Relaxed structures from a DFT study of these cases:
- dimethylbis(methylcyclopentadienyl)hafnium adsorbed on amorphous MoO3 with 4.1 OH per nm² (a model of molybdenum's native oxide)
- the reaction O-H* + Hf(MeCp)2Me2 → O-Hf(MeCp)2Me* + CH4 (Hf(MeCp)2Me2 = dimethylbis(methylcyclopentadienyl)hafnium) on amorphous MoO3 with 4.1 OH per nm² (a model of molybdenum's native oxide)
- the reaction Hf(MeCp)2Me2 → HfC13H17* + CH3* (Hf(MeCp)2Me2 = dimethylbis(methylcyclopentadienyl)hafnium) on amorphous MoO3 with 4.1 OH per nm² (a model of molybdenum's native oxide)
- the reaction Hf(MeCp)2Me2 → Hf(MeCp)2Me* + Me* (Hf(MeCp)2Me2 = dimethylbis(methylcyclopentadienyl)hafnium) on amorphous MoO3 with 4.1 OH per nm² (a model of molybdenum's native oxide)
- the reaction O-H* + Hf(MeCp)2Me2 → O-Hf(MeCp)Me2* + MeCpH (Hf(MeCp)2Me2 = dimethylbis(methylcyclopentadienyl)hafnium) on amorphous MoO3 with 4.1 OH per nm² (a model of molybdenum's native oxide)
- the reaction Hf(MeCp)2Me2 → C14H19Hf* + H* (by C-H scission; Hf(MeCp)2Me2 = dimethylbis(methylcyclopentadienyl)hafnium) on amorphous MoO3 with 4.1 OH per nm² (a model of molybdenum's native oxide)

They can include metastable forms and reference structures, such as a clean host or a free molecule. Learned potentials proposed many of the starting structures, and made any amorphous part.

A slab (C8H18HfMo24O75), relaxed in r2SCAN+rVV10 with the first 43 atoms held:
126
Lattice="13 0 0 -6.5 11.2583 0 0 0 35" pbc="T T F"
O -2.15 4.494 6
O -0.95 9.185 7.229
O 8.567 1.091 7.396
Mo -2.117 4.834 7.626
O -1.539 6.527 7.747
O 6.435 5.624 7.984
O 9.152 5.327 8.115
O -0.499 4.086 8.322
O 10.257 3.019 8.43
O 5.812 8.746 8.506
O 2.169 2.164 8.592
O 3.189 4.625 8.637
Mo -1.074 8.255 8.609
O 0.763 7.199 8.722
Mo 8.962 1.84 8.828
O 2.924 8.847 8.979
O 7.749 3.328 9.081
Mo 7.602 5.463 9.164
O -2.623 8.65 9.317
O 4.824 2.537 9.488
Mo 2.947 3.269 9.6
O 0.022 9.267 9.84
O 9.829 0.616 9.915
O -0.38 1.605 9.937
O 7.693 7.056 9.885
Mo 1.635 8.255 9.87
Mo -0.29 3.282 9.985
O -5.095 9.765 10.029
O 7.378 1.193 10.089
Mo 6.277 8.704 10.109
O -2.503 11.09 10.23
Mo 6.331 2.698 10.397
O 1.331 3.843 10.587
O 6.424 4.612 10.554
O -1.199 6.78 10.633
O 5.244 7.024 10.683
O 5.21 9.742 10.908
Mo -3.538 9.984 10.949
O 9.081 5.018 10.977
O -1.529 3.874 11.064
O 2.178 7.141 11.236
O 3.85 4.557 11.278
O 2.118 9.838 11.312
O 3.043 2.057 11.446
Mo 9.021 0.251 11.615
O 9.077 2.452 11.696
Mo 4.913 5.756 11.884
O -2.707 8.594 11.974
O 5.976 2.443 12.057
Mo 9.673 4.038 12.276
Mo -1.507 7.235 12.258
O 7.163 8.259 12.311
O -4.085 10.916 12.341
O 10.33 0.203 12.641
O 0.164 7.716 12.774
O 7.537 0.511 12.851
O -2.148 5.757 12.947
O 0.883 2.159 13.03
Mo 2.76 1.717 13.134
O 6.114 5.112 13.111
O 3.913 6.652 13.072
Mo 1.94 7.001 13.211
O 11.08 3.094 13.524
O 4.575 0.715 13.607
O 8.599 4.383 13.605
O 1.464 5.486 13.769
O 3.406 3.083 13.868
Mo 6.289 1.163 13.987
Mo 7.092 8.366 14.048
Mo -0.524 2.263 14.24
O -1.862 8.071 14.43
O 2.17 8.058 14.536
O 6.584 2.847 14.64
O 5.654 9.202 14.56
O 12 0.666 14.743
O -4.51 9.168 14.725
O 7.225 6.696 14.811
O 2.128 0.788 14.87
Mo 6.775 4.741 14.901
H -2.271 10.787 14.928
H 2.836 9.464 14.951
O 3.251 10.33 15.209
O 6.585 0.232 15.354
O -0.07 3.139 15.633
O 5.37 4.945 15.764
H 8.552 6.862 15.757
O -2.496 10.429 15.813
Mo -2.477 8.423 16.002
H -0.954 4.483 16.146
O 8.054 4.619 16.243
Mo 4.801 10.447 16.186
O -1.618 5.193 16.336
O -3.612 6.884 16.286
Mo -4.441 11.083 16.393
O -6.164 10.68 16.569
Mo 9.765 4.776 17.132
O -1.221 8.132 17.058
O 4.756 9.067 17.143
O 10.844 0.513 17.257
O -3.868 9.347 17.349
H 1.481 10.103 17.277
O 10.041 3.097 17.513
O 2.372 0.936 17.6
H 7.344 1.434 17.577
H -4.547 8.823 17.788
C 1.585 9.954 18.352
H 2.477 9.352 18.536
C 7.716 1.258 18.577
O 9.605 5.519 18.628
H 0.724 9.369 18.684
Hf 10.173 1.461 19.003
C 8.133 0 19.078
H 7.669 3.286 19.515
H 12.592 0.28 19.578
C 7.88 2.23 19.598
H 4.894 10.236 19.636
H -0.828 3.218 19.686
C 11.593 0.01 19.946
C 11.199 3.057 20.171
H 10.678 4.016 20.212
C 8.577 0.209 20.41
C 8.405 1.582 20.734
H 11.62 0.04 21.038
H 2.461 10.703 21.068
H 11.394 2.723 21.194
H 8.663 2.053 21.669

A slab (C14H26HfMo24O75), relaxed in r2SCAN+rVV10 with the first 43 atoms held:
140
Lattice="13 0 0 -6.5 11.2583 0 0 0 35" pbc="T T F"
O -2.151 4.494 6
O -0.95 9.185 7.228
O 8.567 1.091 7.396
Mo -2.117 4.834 7.626
O -1.539 6.527 7.747
O 6.435 5.624 7.984
O 9.152 5.327 8.115
O -0.499 4.087 8.322
O 10.257 3.019 8.429
O 5.813 8.746 8.506
O 2.169 2.164 8.592
O 3.189 4.625 8.637
Mo -1.074 8.255 8.609
O 0.763 7.199 8.722
Mo 8.963 1.84 8.828
O 2.924 8.847 8.979
O 7.749 3.328 9.081
Mo 7.602 5.463 9.164
O -2.623 8.65 9.317
O 4.824 2.537 9.488
Mo 2.947 3.269 9.6
O 0.022 9.267 9.84
O 9.829 0.616 9.915
O -0.38 1.605 9.936
O 7.693 7.056 9.885
Mo 1.635 8.255 9.87
Mo -0.291 3.282 9.985
O -5.095 9.765 10.029
O 7.378 1.193 10.089
Mo 6.277 8.704 10.109
O -2.503 11.09 10.23
Mo 6.331 2.698 10.397
O 1.331 3.843 10.587
O 6.424 4.612 10.554
O -1.199 6.78 10.633
O 5.244 7.024 10.683
O 5.21 9.742 10.908
Mo -3.538 9.984 10.949
O 9.081 5.018 10.977
O -1.529 3.874 11.064
O 2.178 7.141 11.236
O 3.85 4.557 11.278
O 2.118 9.838 11.312
O 3.006 2.042 11.433
Mo 9.036 0.25 11.63
O 9.095 2.445 11.683
Mo 4.9 5.769 11.899
O -2.725 8.568 11.976
O 5.972 2.442 12.055
Mo 9.678 4.034 12.272
Mo -1.513 7.223 12.257
O 7.127 8.333 12.449
O -4.078 10.883 12.357
O 10.322 0.182 12.696
O 7.565 0.538 12.84
O 0.149 7.766 12.759
O -2.112 5.719 12.935
Mo 2.743 1.717 13.123
O 0.81 1.903 13.085
O 6.109 5.193 13.092
O 3.892 6.706 13.087
Mo 1.981 7.181 13.197
O 11.069 3.009 13.529
O 4.538 0.8 13.583
O 8.599 4.387 13.591
O 3.225 3.162 13.829
Mo 6.284 1.204 13.96
O 1.501 5.778 13.991
Mo 7.118 8.411 14.181
Mo -0.577 2.161 14.303
O 2.26 8.466 14.319
O -1.92 7.974 14.436
O 6.593 2.812 14.631
O 5.706 9.298 14.816
O 2.275 0.805 14.944
Mo 6.777 4.785 14.925
O 7.219 6.756 14.922
O -4.446 9.157 14.851
H -2.172 10.712 14.874
O 11.912 0.665 15.08
O 6.538 0.195 15.303
H 2.99 9.191 15.343
O 0.045 3.191 15.508
H -0.906 4.649 15.806
O 5.378 4.909 15.814
O -2.355 10.373 15.774
H 8.51 6.871 16.018
Mo -2.472 8.364 16.016
O -1.614 5.279 16.065
O 3.319 9.666 16.192
O 8.156 4.561 16.252
H 1.593 10.81 16.408
H 0.878 6.849 16.496
O -3.626 6.93 16.492
H 2.66 6.881 16.451
Mo -4.125 11.23 16.507
Mo 5.319 10.298 16.583
O 10.318 2.851 16.863
Mo 9.897 4.515 16.921
H 1.806 5.423 16.919
C 2.196 10.077 16.942
O -5.854 11.027 16.911
C 1.789 6.514 16.993
O -1.145 8.128 17.027
H 1.525 9.195 17.096
H 10.886 1.305 17.346
O -3.7 9.437 17.449
O 10.947 0.356 17.608
O 2.981 1.096 17.595
O 5.65 8.995 17.596
H -0.662 10.666 17.602
H -4.463 8.964 17.803
H 2.593 10.577 17.847
C 1.83 6.911 18.429
O 9.881 4.942 18.56
C -0.401 10.637 18.651
H 7.496 1.11 18.849
H 3.986 7.364 18.752
H -0.285 6.694 19.074
C 2.993 7.253 19.167
C 6.98 0.277 19.309
C 0.739 6.917 19.335
H -1.54 8.891 19.407
Hf 1.529 9.254 19.37
C -0.859 9.704 19.601
H 4.233 9.725 19.912
H 9.9 0.021 20.01
C 3.324 10.22 20.268
C 2.637 7.401 20.53
C 1.241 7.202 20.636
C 0.549 11.187 20.678
C -0.252 10.024 20.848
H 3.311 7.644 21.335
H 8.591 1.239 21.398
H 3.337 10.154 21.361
H 0.66 7.226 21.545
C 7.711 0.71 21.76
H -0.434 9.525 21.788
H 7.011 1.456 22.144
H 8.009 0.074 22.594

A slab (C14H26HfMo24O75), relaxed in r2SCAN+rVV10 with the first 43 atoms held:
140
Lattice="13 0 0 -6.5 11.2583 0 0 0 35" pbc="T T F"
O -2.15 4.494 6
O -0.95 9.185 7.228
O 8.567 1.091 7.396
Mo -2.117 4.834 7.626
O -1.539 6.527 7.747
O 6.435 5.624 7.984
O 9.152 5.327 8.115
O -0.499 4.086 8.322
O 10.257 3.019 8.43
O 5.812 8.746 8.506
O 2.169 2.164 8.592
O 3.189 4.625 8.637
Mo -1.074 8.255 8.609
O 0.763 7.199 8.722
Mo 8.962 1.84 8.828
O 2.924 8.847 8.979
O 7.749 3.328 9.081
Mo 7.602 5.463 9.164
O -2.623 8.65 9.317
O 4.824 2.537 9.488
Mo 2.947 3.269 9.6
O 0.022 9.267 9.84
O 9.829 0.616 9.915
O -0.38 1.605 9.936
O 7.693 7.056 9.885
Mo 1.635 8.255 9.87
Mo -0.29 3.282 9.985
O -5.095 9.765 10.029
O 7.378 1.193 10.089
Mo 6.277 8.704 10.109
O -2.503 11.09 10.23
Mo 6.331 2.698 10.397
O 1.331 3.843 10.587
O 6.424 4.612 10.554
O -1.199 6.78 10.633
O 5.244 7.024 10.683
O 5.21 9.742 10.908
Mo -3.538 9.984 10.949
O 9.081 5.018 10.977
O -1.529 3.874 11.064
O 2.178 7.141 11.236
O 3.85 4.557 11.278
O 2.118 9.838 11.312
O 2.968 2.049 11.441
Mo 9.005 0.256 11.626
O 9.082 2.452 11.696
Mo 4.921 5.754 11.885
O -2.667 8.611 12.004
O 5.949 2.454 12.052
Mo 9.681 4.042 12.271
Mo -1.486 7.238 12.261
O 7.21 8.273 12.311
O -4.106 10.881 12.346
O 10.282 0.198 12.707
O 7.522 0.534 12.849
O 0.195 7.721 12.771
O -2.141 5.764 12.94
Mo 2.7 1.702 13.129
O 0.749 1.869 13.092
O 6.158 5.199 13.08
O 3.887 6.628 13.085
Mo 1.92 6.89 13.186
O 11.075 3.065 13.544
O 4.491 0.814 13.55
O 8.618 4.401 13.601
O 1.385 5.348 13.582
Mo 6.225 1.246 13.937
O 3.171 3.136 13.859
Mo 7.273 8.366 14.045
Mo -0.594 2.195 14.322
O -1.722 8.005 14.528
O 6.586 2.866 14.603
O 2.172 7.799 14.63
O -4.22 9 14.631
H 1.713 10.227 14.633
O 6.011 9.464 14.68
O 2.208 0.758 14.937
Mo 6.795 4.805 14.912
O 7.241 6.748 14.895
H -2.197 10.733 14.958
H 3.208 8.852 15.115
O 11.801 0.746 15.155
O 6.424 0.27 15.303
H 9.13 0.337 15.321
O 0.085 3.216 15.497
O 3.499 9.743 15.484
C 2.321 10.562 15.466
O 5.346 4.968 15.714
H -0.821 4.674 15.81
O -2.4 10.4 15.852
O -1.559 5.293 16.005
H 8.569 6.872 15.97
Mo -2.424 8.386 16.051
O 8.125 4.589 16.228
Mo 5.298 10.244 16.348
O -3.564 6.882 16.434
H 1.77 10.444 16.396
Mo -4.215 11.238 16.534
O 10.307 2.884 16.757
Mo 9.936 4.561 16.839
O -5.962 11.074 16.911
H 8.109 1.671 16.998
H 1.744 8.131 17.235
O -1.201 8.198 17.183
H 3.481 7.753 17.296
O 5.631 8.927 17.33
O -3.876 9.392 17.347
H 10.593 1.029 17.367
O 10.577 0.084 17.636
O 2.885 1.109 17.618
H -4.618 8.911 17.731
C 2.558 7.782 17.871
H -0.012 10.959 17.864
C 7.845 1.47 18.024
H 2.318 6.749 18.14
C 7.007 0.421 18.481
O 9.951 4.939 18.485
C 8.284 2.198 19.148
C 2.696 8.589 19.12
H 8.951 3.045 19.152
Hf 2.761 11.143 19.333
H 4.893 8.757 19.453
H 0.574 8.873 19.68
C 3.892 8.939 19.808
C 6.909 0.541 19.889
C 1.616 9.003 19.932
H 10.885 2.034 20.144
C 7.703 1.631 20.312
H 11.703 0.508 20.498
H -0.181 11.166 20.534
C 10.742 1.031 20.559
C 3.544 9.52 21.049
C 2.136 9.571 21.124
H 10.511 1.149 21.621
C 7.821 2.165 21.7
H 8.732 2.748 21.821
H 4.233 9.878 21.795
H 6.974 2.821 21.92
H 1.559 9.969 21.944
H 7.82 1.369 22.446

A slab (C14H26HfMo24O75), relaxed in r2SCAN+rVV10 with the first 43 atoms held:
140
Lattice="13 0 0 -6.5 11.2583 0 0 0 35" pbc="T T F"
O -2.15 4.494 6
O -0.95 9.185 7.228
O 8.567 1.091 7.396
Mo -2.117 4.834 7.626
O -1.539 6.527 7.747
O 6.435 5.624 7.984
O 9.152 5.327 8.115
O -0.499 4.086 8.322
O 10.257 3.019 8.43
O 5.812 8.746 8.506
O 2.169 2.164 8.592
O 3.189 4.625 8.637
Mo -1.074 8.255 8.609
O 0.763 7.199 8.722
Mo 8.962 1.84 8.828
O 2.924 8.847 8.979
O 7.749 3.328 9.081
Mo 7.602 5.463 9.164
O -2.623 8.65 9.317
O 4.824 2.537 9.488
Mo 2.947 3.269 9.6
O 0.022 9.267 9.84
O 9.829 0.616 9.915
O -0.38 1.605 9.936
O 7.693 7.056 9.885
Mo 1.635 8.255 9.87
Mo -0.29 3.282 9.985
O -5.095 9.765 10.029
O 7.378 1.193 10.089
Mo 6.277 8.704 10.109
O -2.503 11.09 10.23
Mo 6.331 2.698 10.397
O 1.331 3.843 10.587
O 6.424 4.612 10.554
O -1.199 6.78 10.633
O 5.244 7.024 10.683
O 5.21 9.742 10.908
Mo -3.538 9.984 10.949
O 9.081 5.018 10.977
O -1.529 3.874 11.064
O 2.178 7.141 11.236
O 3.85 4.557 11.278
O 2.118 9.838 11.312
O 2.972 2.046 11.439
Mo 9.005 0.256 11.626
O 9.088 2.448 11.686
Mo 4.913 5.759 11.893
O -2.675 8.606 11.998
O 5.95 2.45 12.051
Mo 9.683 4.037 12.265
Mo -1.492 7.235 12.261
O 7.264 8.268 12.323
O -4.107 10.88 12.347
O 10.285 0.2 12.705
O 0.186 7.723 12.773
O 7.526 0.536 12.851
O -2.143 5.757 12.939
Mo 2.701 1.704 13.124
O 0.743 1.846 13.071
O 6.131 5.204 13.09
O 3.87 6.634 13.086
Mo 1.911 6.887 13.187
O 11.079 3.05 13.544
O 4.473 0.829 13.565
O 8.609 4.387 13.585
O 1.368 5.344 13.571
O 3.143 3.152 13.846
Mo 6.224 1.246 13.94
Mo 7.286 8.38 14.055
Mo -0.593 2.164 14.307
O -1.763 8.033 14.508
O 6.586 2.844 14.613
O 2.151 7.788 14.641
O 5.932 9.38 14.647
H 1.672 10.214 14.634
O -4.259 9.089 14.684
Mo 6.813 4.805 14.925
O 7.295 6.769 14.88
O 2.195 0.783 14.953
H -2.202 10.772 14.966
O 11.804 0.701 15.135
H 3.163 8.834 15.114
O 6.405 0.265 15.305
H 9.094 0.329 15.309
O 0.1 3.173 15.48
O 3.46 9.733 15.474
C 2.285 10.555 15.461
H -0.804 4.669 15.765
O 5.433 4.968 15.834
O -2.406 10.434 15.858
O -1.55 5.269 15.974
H 8.616 6.873 15.993
Mo -2.404 8.409 16.062
O 8.219 4.56 16.22
Mo 5.25 10.229 16.337
H 1.742 10.442 16.396
O -3.526 6.918 16.471
Mo -4.229 11.226 16.53
O 10.37 2.819 16.784
Mo 9.98 4.499 16.846
O -5.978 10.985 16.888
H 8.101 1.694 16.986
O -1.136 8.228 17.144
H 3.418 7.741 17.313
H 1.685 8.139 17.263
O 5.513 8.899 17.319
H 10.601 1.047 17.356
O -3.817 9.41 17.389
O 10.578 0.096 17.626
O 2.801 1.101 17.641
H -4.536 8.906 17.784
H -0.022 10.977 17.843
C 2.502 7.788 17.895
C 7.833 1.489 18.01
H 2.251 6.761 18.177
C 6.993 0.44 18.462
O 9.992 4.908 18.487
C 8.265 2.217 19.137
H 8.93 3.066 19.145
C 2.657 8.606 19.135
Hf 2.742 11.163 19.324
H 4.857 8.755 19.462
H 0.541 8.912 19.701
C 3.859 8.953 19.815
C 6.887 0.559 19.87
C 1.585 9.036 19.948
H 10.865 2.055 20.12
C 7.678 1.649 20.297
H 11.682 0.532 20.49
C 10.722 1.057 20.545
H -0.207 11.185 20.512
C 3.521 9.549 21.051
C 2.114 9.613 21.131
H 10.488 1.185 21.604
C 7.789 2.184 21.686
H 8.698 2.77 21.81
H 4.216 9.909 21.791
H 6.94 2.838 21.901
H 1.543 10.025 21.95
H 7.787 1.388 22.432
